Calculated properties

1. bare m-ZrO2(-111) surface, Si atom (in Cl2Si; bonded to 2 Cl, and to 2 O of the surface) of the adsorbed product of the step SiCl3* → SiCl2* + Cl* (earlier: Si2Cl6 dissociates at its bond to SiCl3; SiCl3 = trichlorosilyl), at a coverage of 0.75/nm²: r2SCAN+rVV10 (remark: the product may have lower forms) minimum Si–Cl bond length 2.03 Å, longest Si-Cl bond distance 2.05 Å, shortest Si(adsorbate)–O(surface) bond length 1.59 Å, longest Si–O(surf) bond length 1.64 Å, perpendicular height above the outermost heavy atom of the adsorbate-free substrate 1.3 Å
2. V_S–O complex near the a-HfO2/1L-MoS2 interface, at a depth of 1.5 Å in single-layer MoS2 from interface 1: HSE06+D3(BJ) (remark: one site in one model; not checked against measurements) energy of the passivation reaction with O2 molecules as the atom reservoir, Fermi level at the mid-gap of monolayer MoS2, exothermic < 0 -4.14 eV, passivation reaction energy (negative if exothermic) from H2O, releasing H2 (Fermi level at mid-gap of monolayer MoS2) -1.53 eV
3. bromine-assisted abstraction HCOOH* + Br* → HCOO* + HBr* on Mo(321) precovered with 6.3 Br per nm², cell cross-section 1.11 nm^2: harmonic transition-state theory on r2SCAN+rVV10//rev-vdW-DF2 (remark: the same calculation in rev-vdW-DF2 missed its lab check on clean surfaces' barriers; the layer rearranges into a higher form than its reference, and a lower one may exist) log10 k_fwd (s⁻¹ per site, unit coverages) at 200 °C 0.8, log10 k_fwd (s⁻¹ per site, unit coverages) at 300 °C 3.0, log10 k_fwd (s⁻¹ per site, unit coverages) at 400 °C 4.6, log10 of the reverse rate constant in s⁻¹ at 300 °C, per site at unit coverages 10.8
4. polar orthorhombic (Pca21) ZrO2 with Sr on 6.25% of the cation sites and Ta on 12.5% of the cation sites, stress-free, one quasi-random Zr26Ta4Sr2O64 cell, single domain, axis 1 the long one and 3 along the polarization as counted from fluorite: DFT (PBEsol) (remark: not checked against measurements) piezoelectric tensor component e33 -1.23 C/m², piezoelectric tensor component e31 -1.90 C/m², piezoelectric tensor component e32 -1.95 C/m², piezoelectric tensor component e15 -0.15 C/m², piezoelectric tensor component e24 1.01 C/m²
5. gaseous SiClI, name: chloroiodosilylene: binary-encounter-Bethe (BEB) theory on G0W0 levels//ωB97X-D3(BJ) (remark: not checked against measurements) ionization rate constant Kiz for Maxwellian electrons at Te = 2 eV 5.8e-16 m³/s, ionization rate constant Kiz for Maxwellian electrons at Te = 3 eV 4.3e-15 m³/s, ionization rate constant Kiz for Maxwellian electrons at Te = 5 eV 2.4e-14 m³/s, ionization rate constant Kiz for Maxwellian electrons at Te = 10 eV 1.1e-13 m³/s
6. a-In-Zn-O (cation ratio In:Zn = 1:2), O atom (neighbours Zn at 2.02 Å (which has 4 O), Zn at 2.02 Å (4 O), Zn at 2.05 Å (4 O), In at 2.15 Å (5 O); 1.66 Å from the defect) at an O vacancy (charge +2; the missing O was bonded to 1 In and 3 Zn; nearest metals Zn at 1.8 Å, In at 2.5 Å, Zn at 2.5 Å, Zn at 2.6 Å and In at 3.3 Å), broadening width 1 eV, energies corrected to reproduce the experimental peak in ZnO: LAK with a full core hole on r2SCAN geometries (remark: such values missed their lab check; a learned potential made the glass; includes a lasting rearrangement of the glass) onset energy of the oxygen K-edge NEXAFS spectrum at the 0.25 Mb level 531.23 eV, normalized first moment of the O K-edge XAS spectrum over 528–548 eV 538.46 eV, oxygen K-edge absorption peak energy (1st of 3 peaks) 532.1 eV, energy of the 2nd of 3 peaks in the O K-edge XANES 535.8 eV, energy of the 3rd of 3 absorption maxima at the oxygen K edge 546.3 eV
7. wurtzite GaN (P63mc), interstitial Fe, net spin 5 μB at charge +3 and 4 μB at charge +2: DD-r2SCAN (remark: such barriers missed their lab check, and real ones can be far lower) classical hole-capture energy barrier from the crossing of the configuration-coordinate curves, initial charge +2 0.01 eV, Marcus barrier height for hole trapping at the defect with charge +2 0.00 eV
8. NbAl3 (I4/mmm), Fe migration by the vacancy mechanism, on Al's site, paired with a vacancy of Al: RPBE on r2SCAN geometries (remark: the same calculation in r2SCAN missed its lab check) diffusion activation energy at constant vacancy concentration 1.11 eV